Crystal; Symmetry; Case; lab value; Method; Remark; γ_surf [J/m2]
Ba6Al2Te3O18; Immm; (110) surface; -; r2SCAN; -; 0.84
orthorhombic Ga₃BO₆(101); #62; -; -; r²SCAN+rVV10; -; 1.41
tetragonal Zr₂Si(111); #140; -; -; r2SCAN; -; 2.20
GdBi17Te17Se18S; Cm; (10-1) surface; -; r²SCAN+rVV10; -; 0.32
cubic LiNO₃(310); #212; -; -; r²SCAN+rVV10; -; 0.25
cubic Ca₂Bi₂O₇(110); #227; -; -; r2SCAN; -; 1.00
tetragonal In₄GaSbAs₄(312); #82; -; -; r2SCAN; -; 0.55
cubic NaBr(211); #216; -; NaBr (Fm-3m): surface energy 0.178 J/m² ((001) face, extrapolated to 0 K, cleavage or contact angle); r²SCAN+rVV10; -; 0.26
tetragonal Co₅Pt₄(301); #139; -; -; r2SCAN; -; 1.87
NaLiSb2Se4; Imma; (001) surface; -; r²SCAN+rVV10; -; 0.35
monoclinic HfVS₄(001); #10; -; -; r²SCAN+rVV10; -; 0.18
trigonal Ba₂₄IrSb₇(BO₃)₈(101̄1); #164; -; -; r2SCAN; -; 0.67
Cu3Ti3O8; P4332; (100) surface; -; r2SCAN; may be polar; 0.77
orthorhombic Cs₁₅AgPd₈I₁₆Cl₃₂(101); #44; -; -; r2SCAN; -; 0.11
orthorhombic UNiSi₂(110); #63; -; -; r2SCAN; -; 1.72
La4Si2O8NF; P21; (010) surface; -; r2SCAN; perhaps lowered by a distortion; 1.00